Calculated properties

r2SCAN predicts that the zinc-blende niobium mononitride (110) surface (11.8 Å thin film) has a γ_surf of 0.63 J/m².